Relaxed structures from a DFT study of an O vacancy holding one H in amorphous In-Mg oxide (In:Mg = 5:1)

They can include metastable forms and reference structures, such as a clean host or a free molecule. Learned potentials proposed many of the starting structures, and made any amorphous part.

A periodic cell (HIn50Mg10O84, charge +1), relaxed in r2SCAN:
145
Lattice="12.4123 0 0 0 12.4123 0 0 0 12.4123" pbc="T T T"
In 11.506 2.334 0.114
O 5.683 10.249 0.106
O 7.384 0.408 0.173
Mg 2.186 5.244 0.252
O 5.114 2.817 0.526
Mg 9.475 7.862 0.717
O 6.95 4.839 0.884
In 3.56 11.081 0.948
In 10.145 11.411 0.858
O 12.381 11.347 1.05
In 3.033 2.251 1.056
O 3.85 5.702 1.201
O 9.57 5.834 1.227
In 5.714 6.622 1.193
O 0.879 1.878 1.409
O 7.618 7.822 1.479
In 8.938 3.556 1.712
In 0.116 9.251 1.708
O 10.376 9.386 1.665
In 11.62 5.621 1.795
O 2.163 9.718 1.841
O 11.066 3.445 1.874
O 8.11 10.767 1.948
In 6.386 9.563 1.99
O 1.248 4.892 2.056
In 7.665 0.356 2.32
O 2.965 0.371 2.426
O 9.827 0.449 2.375
O 7.394 2.367 2.383
In 5.751 3.697 2.437
O 4.939 8.029 2.526
In 0.926 0.035 2.56
O 4.754 10.718 2.607
Mg 8.242 6.176 2.71
O 12.04 7.455 2.681
O 3.623 3.356 2.856
In 2.978 5.632 3.05
In 0.439 3.234 3.176
O 6.303 5.696 3.25
In 9.095 9.246 3.293
In 3.321 9.045 3.428
O 8.73 4.47 3.698
O 0.12 10.963 3.894
O 12.267 1.348 3.974
O 9.223 7.316 3.959
O 2.051 7.39 4.045
In 4.269 12.143 3.981
O 11.696 4.911 4.099
O 7.022 9.248 4.084
In 10.743 12.214 4.123
Mg 6.024 7.458 4.204
O 6.534 12.356 4.23
In 12.344 6.851 4.64
O 5.803 3.199 4.664
O 3.093 10.637 4.82
O 9.539 10.647 4.76
In 3.676 3.203 4.998
O 3.635 5.323 4.974
O 1.459 3.208 5.181
In 10.121 4.014 5.179
O 4.509 8.233 5.186
In 7.214 4.578 5.296
O 4.116 1.134 5.416
In 7.502 10.752 5.453
In 6.505 1.475 5.725
H 4.758 8.998 5.728
In 1.252 10.693 5.694
O 8.34 2.552 5.809
O 6.906 6.645 5.764
In 2.934 7.016 6.011
In 8.996 7.373 6.012
O 11.144 7.909 6.049
In 0.133 1.669 6.088
O 10.804 0.137 6.152
O 9.188 5.332 6.528
O 0.98 6.223 6.539
O 1.435 0.196 6.687
O 10.976 2.909 6.683
O 8.456 9.289 6.692
O 2.093 8.857 6.806
Mg 10.296 10.394 6.804
O 7.721 12.263 6.933
O 3.522 3.259 7.148
In 1.644 4.281 7.129
In 9.396 1.288 7.2
O 12.257 10.307 7.201
In 3.372 1 7.404
In 0.201 8.18 7.509
O 5.606 1.373 7.636
O 6.657 4.413 7.574
In 6.025 6.434 7.617
O 4.02 6.526 7.756
In 3.885 9.634 7.845
O 0.816 2.57 8.079
O 2.924 11.468 8.394
In 8.645 4.743 8.498
O 7.766 7.137 8.534
In 5.177 3.187 8.637
Mg 8.184 9.163 8.573
In 0.485 11.885 8.595
Mg 6.677 0.143 8.709
O 11.053 0.616 8.767
O 9.117 2.672 8.879
O 9.935 10.002 8.869
In 11.266 2.819 8.96
O 1.786 4.872 9.176
O 3.625 1.787 9.439
O 10.662 4.971 9.434
O 12.41 7.734 9.491
O 3.37 8.43 9.666
In 3.385 6.222 9.762
O 8.223 0.088 9.895
O 4.911 4.84 9.935
Mg 10.034 11.802 9.986
In 1.831 2.682 10.125
O 6.936 9.333 10.111
In 0.174 5.725 10.241
O 0.12 10.509 10.225
O 5.509 11.949 10.246
In 3.34 12.161 10.318
O 1.343 0.528 10.352
O 6.525 2.497 10.378
O 7.896 5.16 10.524
In 10.885 9.037 10.529
Mg 8.456 1.923 10.673
O 12.264 3.091 10.75
In 7.491 7.266 10.653
In 1.532 8.786 10.903
In 4.904 9.165 10.934
O 9.503 7.47 11.213
O 1.983 6.638 11.272
In 7.399 11.071 11.344
In 6.114 4.235 11.513
In 9.816 5.183 11.492
O 5.591 7.202 11.527
O 3.009 10.291 11.47
O 9.472 10.466 11.532
Mg 0.217 11.939 11.596
O 10.861 0.455 11.76
In 5.635 1.153 11.754
O 2.48 3.505 11.904
O 9.416 3.11 12.059
O 11.817 5.455 12.12
O 12.275 8.59 12.138
O 3.698 0.499 12.293

A periodic cell (HIn50Mg10O84, charge +1), relaxed in HSE06:
145
Lattice="12.4123 0 0 0 12.4123 0 0 0 12.4123" pbc="T T T"
In 11.503 2.323 0.115
O 5.677 10.227 0.107
O 7.325 0.372 0.22
Mg 2.212 5.233 0.236
O 5.104 2.817 0.526
Mg 9.461 7.856 0.73
O 6.929 4.836 0.866
In 3.555 11.07 0.94
In 10.161 11.395 0.871
In 3.028 2.238 1.059
O 12.394 11.33 1.062
O 3.842 5.733 1.209
O 9.568 5.818 1.234
In 5.723 6.62 1.212
O 0.873 1.872 1.426
O 7.625 7.828 1.517
In 8.941 3.581 1.709
In 0.128 9.224 1.669
O 10.386 9.374 1.67
In 11.632 5.612 1.764
O 2.167 9.7 1.836
O 11.063 3.446 1.856
O 1.247 4.874 2.048
In 6.383 9.573 1.998
O 8.105 10.762 1.968
In 7.68 0.357 2.334
O 2.953 0.356 2.429
O 9.832 0.402 2.397
O 7.418 2.375 2.37
In 5.762 3.687 2.43
O 4.955 8.044 2.526
In 0.92 0.036 2.567
O 4.748 10.727 2.596
Mg 8.252 6.185 2.736
O 12.072 7.431 2.651
O 3.641 3.343 2.846
In 2.968 5.615 3.041
In 0.424 3.228 3.172
O 6.307 5.692 3.233
In 9.083 9.26 3.287
In 3.325 9.037 3.418
O 8.737 4.474 3.721
O 0.144 11.003 3.936
O 12.253 1.355 3.981
O 9.226 7.343 3.961
O 2.064 7.382 4.036
In 4.258 12.131 3.98
O 11.704 4.908 4.094
O 7.019 9.268 4.104
In 10.759 12.2 4.143
Mg 6.044 7.463 4.194
O 6.537 12.364 4.238
In 12.376 6.839 4.613
O 5.798 3.198 4.665
O 3.093 10.621 4.81
O 9.541 10.646 4.758
In 3.673 3.194 4.987
O 3.602 5.304 4.958
O 1.458 3.192 5.175
In 10.135 4.061 5.194
O 4.515 8.211 5.176
In 7.215 4.559 5.302
O 4.108 1.123 5.413
In 7.522 10.759 5.462
In 6.49 1.474 5.726
O 6.927 6.625 5.745
H 4.762 8.971 5.716
In 1.273 10.703 5.717
O 8.3 2.568 5.833
In 2.943 7.008 6.002
In 9.019 7.385 6.003
O 11.182 7.857 6.028
In 0.132 1.673 6.085
O 10.78 0.138 6.165
O 1.009 6.206 6.522
O 9.204 5.356 6.552
O 1.417 0.201 6.723
O 10.958 2.896 6.655
O 8.486 9.289 6.698
O 2.097 8.849 6.805
Mg 10.295 10.441 6.835
O 7.719 12.265 6.943
O 3.516 3.252 7.135
In 1.648 4.273 7.12
In 9.384 1.31 7.182
O 12.258 10.302 7.199
In 3.38 0.995 7.405
In 0.209 8.174 7.485
O 5.607 1.393 7.637
O 6.649 4.438 7.592
In 6.034 6.458 7.587
O 4.035 6.511 7.742
In 3.911 9.625 7.846
O 0.786 2.594 8.071
O 2.986 11.474 8.38
In 8.638 4.746 8.497
O 7.734 7.169 8.539
In 5.159 3.2 8.632
Mg 8.172 9.186 8.574
In 0.453 11.891 8.604
Mg 6.674 0.171 8.726
O 11.041 0.622 8.777
O 9.119 2.684 8.86
O 9.922 10.025 8.891
In 11.26 2.821 8.96
O 1.761 4.873 9.167
O 3.6 1.796 9.422
O 10.661 4.964 9.437
O 12.406 7.743 9.466
In 3.363 6.208 9.728
O 3.39 8.41 9.677
O 8.21 0.117 9.929
O 4.867 4.82 9.957
Mg 10.016 11.827 10.011
In 1.815 2.671 10.129
O 6.933 9.349 10.122
In 0.165 5.747 10.228
O 0.126 10.507 10.216
O 1.35 0.507 10.339
O 5.511 11.985 10.26
In 3.348 12.16 10.312
O 6.511 2.511 10.387
O 7.902 5.172 10.511
In 10.882 9.055 10.528
Mg 8.441 1.969 10.645
In 7.502 7.278 10.644
O 12.252 3.055 10.751
In 1.543 8.783 10.877
In 4.912 9.135 10.951
O 9.498 7.486 11.224
O 1.98 6.625 11.251
In 7.385 11.082 11.354
In 6.1 4.245 11.506
In 9.809 5.18 11.482
O 3.016 10.283 11.46
O 9.465 10.485 11.547
O 5.636 7.203 11.553
Mg 0.227 11.924 11.599
O 10.882 0.443 11.792
In 5.631 1.161 11.767
O 2.46 3.48 11.911
O 9.412 3.115 12.057
O 11.795 5.469 12.095
O 12.291 8.602 12.104
O 3.694 0.488 12.295

A periodic cell (HIn50Mg10O84, charge +1), relaxed in r2SCAN:
145
Lattice="12.4123 0 0 0 12.4123 0 0 0 12.4123" pbc="T T T"
O 5.487 10.041 0.045
In 11.629 2.385 0.113
Mg 1.81 5.219 0.238
O 7.087 0.212 0.37
O 5.104 2.659 0.553
Mg 9.49 7.989 0.738
In 5.301 6.779 0.796
O 7.377 7.809 0.792
In 3.638 10.883 0.804
O 6.53 5.052 0.963
In 10.23 11.46 0.965
In 3.06 2.234 1.069
O 3.484 5.887 1.051
O 0.045 11.34 1.067
O 9.605 6.019 1.213
O 0.929 1.859 1.441
In 0.129 9.247 1.795
O 10.397 9.467 1.832
O 2.224 9.655 1.797
O 11.158 3.406 1.901
In 11.533 5.618 1.916
In 6.361 9.411 1.903
O 8.086 10.65 1.932
In 9.146 2.88 1.98
O 1.178 4.894 2.168
In 7.485 0.17 2.438
O 3.034 0.379 2.396
O 9.69 0.569 2.437
O 7.262 2.228 2.413
In 5.806 3.742 2.524
O 4.889 7.857 2.54
In 0.996 0.036 2.579
Mg 8.213 5.955 2.646
O 4.746 10.61 2.616
O 12.057 7.454 2.741
O 3.669 3.459 2.829
In 2.951 5.707 3.009
In 0.464 3.236 3.247
O 6.454 5.604 3.546
In 3.355 9.041 3.501
In 9.098 9.341 3.471
O 8.821 4.261 3.554
O 9.142 7.29 3.846
O 7.007 9.037 3.925
O 0.107 10.976 3.887
In 4.29 12.133 3.942
O 12.303 1.335 4.006
O 2.035 7.424 4.089
O 11.648 4.885 4.157
In 10.72 12.264 4.204
Mg 5.878 7.366 4.268
O 6.462 12.311 4.289
In 12.402 6.783 4.677
O 5.799 3.276 4.755
O 3.658 5.385 4.937
O 3.062 10.709 4.919
O 9.421 10.806 4.867
In 3.665 3.269 4.979
O 1.487 3.24 5.224
In 10.016 3.985 5.192
O 4.098 1.19 5.346
O 4.452 8.348 5.326
In 7.029 4.783 5.487
In 6.473 1.53 5.615
In 6.733 10.145 5.662
In 1.136 10.733 5.729
O 8.387 2.373 5.786
In 8.98 7.347 5.925
O 6.798 6.868 5.957
O 11.123 7.769 6.036
In 0.181 1.735 6.138
In 2.957 7.038 6.07
O 10.91 0.263 6.215
H 8.048 11.999 6.434
O 9.002 5.296 6.487
O 1.016 6.233 6.603
O 11 3.02 6.724
O 8.415 9.199 6.71
O 1.403 0.168 6.833
O 2.033 8.944 6.805
In 4.095 9.861 6.881
Mg 10.015 10.579 6.892
O 3.575 3.236 7.154
In 1.747 4.336 7.225
O 12.07 10.32 7.183
In 3.442 1.006 7.332
In 9.493 1.431 7.295
O 8.238 12.06 7.382
In 0.136 8.228 7.479
O 5.815 1.344 7.596
O 6.55 4.605 7.684
In 5.893 6.828 7.82
O 3.858 6.348 7.895
O 0.818 2.624 8.081
O 3.496 11.452 8.081
O 5.164 8.81 8.402
In 5.254 3.158 8.615
In 8.516 4.943 8.623
Mg 8.202 9.06 8.638
In 0.218 11.918 8.57
Mg 6.765 0.138 8.835
O 7.793 7.063 8.768
O 10.931 0.727 8.879
O 9.098 2.85 8.925
O 9.864 10.077 8.938
In 11.265 2.996 8.961
O 1.766 4.817 9.304
O 3.677 1.701 9.402
O 10.642 5.059 9.547
O 12.377 7.812 9.482
In 3.49 6.047 9.941
In 1.885 2.641 10.11
O 4.796 4.519 10.123
Mg 9.996 11.842 10.119
In 3.334 12.03 10.097
O 8.212 0.144 10.155
O 1.364 0.426 10.183
In 0.141 5.813 10.225
O 5.525 11.751 10.223
O 7.222 9.326 10.323
O 0.02 10.544 10.262
O 6.538 2.376 10.415
In 5.075 9.354 10.438
In 10.798 9.057 10.545
Mg 8.502 2.028 10.68
O 12.301 3.018 10.719
O 7.87 5.14 10.755
In 7.483 7.279 10.961
In 1.355 8.819 10.967
O 3.062 10.014 11.014
O 5.232 7.229 11.075
O 1.985 6.788 11.154
O 9.596 7.448 11.242
In 7.469 11.014 11.535
In 6.132 4.074 11.616
Mg 0.261 11.986 11.605
In 5.531 1.022 11.711
In 9.846 5.182 11.655
O 9.549 10.49 11.673
O 10.924 0.484 11.865
O 2.391 3.475 11.946
O 3.566 0.294 12.16
O 9.435 3.07 12.204
O 12.018 5.36 12.204
O 12.168 8.593 12.223

A periodic cell (HIn50Mg10O84, charge +1), relaxed in HSE06:
145
Lattice="12.4123 0 0 0 12.4123 0 0 0 12.4123" pbc="T T T"
In 11.652 2.366 0.104
O 5.444 9.986 0.055
Mg 1.808 5.211 0.224
O 6.997 0.127 0.407
O 5.085 2.64 0.534
Mg 9.46 7.98 0.744
In 5.266 6.805 0.78
O 7.368 7.825 0.774
In 3.646 10.868 0.813
O 6.434 5.062 0.944
O 3.43 5.96 1.048
In 10.249 11.445 0.974
In 3.061 2.234 1.077
O 0.052 11.326 1.083
O 9.614 6.013 1.219
O 0.939 1.852 1.449
In 0.143 9.221 1.754
O 10.406 9.448 1.822
O 2.231 9.655 1.81
O 11.18 3.406 1.867
In 11.551 5.615 1.895
In 6.366 9.416 1.91
In 9.179 2.877 1.957
O 8.089 10.648 1.97
O 1.179 4.872 2.164
O 7.288 2.248 2.332
In 7.495 0.185 2.435
O 3.032 0.386 2.414
O 9.7 0.544 2.443
In 5.835 3.751 2.534
O 4.909 7.853 2.546
In 1.003 0.039 2.581
O 4.742 10.601 2.626
Mg 8.287 5.942 2.717
O 12.096 7.437 2.719
O 3.704 3.471 2.816
In 2.935 5.706 2.995
In 0.449 3.233 3.245
O 8.89 4.227 3.532
In 3.37 9.038 3.505
In 9.107 9.348 3.467
O 6.523 5.584 3.574
O 9.181 7.308 3.868
O 7.026 9.018 3.927
O 0.138 11.021 3.919
In 4.291 12.133 3.946
O 12.29 1.348 4.004
O 2.047 7.421 4.086
O 11.655 4.888 4.155
In 10.738 12.253 4.213
O 6.434 12.389 4.242
Mg 5.892 7.348 4.261
In 0.006 6.777 4.662
O 5.798 3.285 4.764
O 3.663 5.383 4.905
O 3.078 10.704 4.933
O 9.487 10.769 4.873
In 3.662 3.272 4.964
O 1.487 3.229 5.215
In 10.019 4.003 5.203
O 4.08 1.195 5.347
O 4.456 8.342 5.33
In 7.006 4.786 5.537
In 6.458 1.539 5.62
In 6.726 10.069 5.688
In 1.154 10.751 5.743
O 8.355 2.394 5.812
In 9.001 7.346 5.93
O 6.8 6.876 5.971
O 11.153 7.729 6.039
In 0.168 1.738 6.132
In 2.971 7.024 6.055
O 10.895 0.286 6.211
O 8.989 5.303 6.491
H 7.95 11.978 6.527
O 1.048 6.217 6.583
O 10.989 3.021 6.715
O 8.438 9.178 6.731
O 1.386 0.178 6.846
O 2.032 8.94 6.795
In 4.081 9.855 6.889
Mg 10.021 10.578 6.898
O 3.564 3.248 7.14
In 1.728 4.32 7.213
O 12.08 10.326 7.182
In 3.434 1.01 7.323
In 9.481 1.44 7.282
O 8.228 12.083 7.443
In 0.146 8.236 7.463
O 5.809 1.363 7.599
O 6.543 4.617 7.705
In 5.901 6.864 7.828
O 3.88 6.376 7.891
O 0.791 2.632 8.072
O 3.509 11.465 8.067
O 5.168 8.83 8.403
In 5.231 3.164 8.604
In 8.503 4.95 8.639
In 0.198 11.928 8.576
Mg 8.21 9.062 8.659
O 7.782 7.063 8.792
Mg 6.761 0.187 8.873
O 10.918 0.733 8.877
O 9.099 2.865 8.915
In 11.255 2.997 8.96
O 9.863 10.085 8.958
O 1.746 4.811 9.288
O 3.646 1.702 9.379
O 12.37 7.815 9.456
O 10.641 5.058 9.556
In 3.476 6.029 9.906
In 1.87 2.633 10.109
O 4.77 4.506 10.115
Mg 9.987 11.862 10.13
In 3.334 12.026 10.086
O 8.207 0.175 10.204
O 1.364 0.412 10.179
In 0.139 5.825 10.208
O 0.019 10.543 10.247
O 5.523 11.767 10.235
O 7.215 9.33 10.335
O 6.522 2.376 10.424
In 5.072 9.338 10.444
In 10.797 9.071 10.556
Mg 8.492 2.071 10.668
O 12.294 2.998 10.71
O 7.869 5.139 10.771
In 1.361 8.817 10.912
In 7.481 7.28 10.978
O 3.06 9.999 10.954
O 1.988 6.792 11.103
O 5.238 7.22 11.065
O 9.595 7.461 11.249
In 7.468 11.017 11.524
In 6.095 4.07 11.61
Mg 0.27 11.961 11.606
In 5.521 1.011 11.722
In 9.85 5.185 11.655
O 9.545 10.508 11.683
O 10.951 0.471 11.888
O 2.377 3.458 11.947
O 3.558 0.257 12.16
O 9.456 3.073 12.191
O 12.021 5.384 12.184
O 12.2 8.611 12.188
